An Ag-on-Zn substitution in B4 ZnO (charge +1, spin 1, about Cs symmetry, nucleus: Zn with 4 O at 1.95 to 2.02 Å, 3.42 Å from the atom with the most spin, mean of 3 alike) was studied in r2SCAN on HSE06 geometries (remark: the isotropic part lacks core polarization), where its isotropic hyperfine coupling constant of ⁶⁷Zn equals -5.18 MHz and its Zn-67 anisotropic HFCC A_dip (A∥ = A_iso + 2A_dip) equals -0.61 MHz.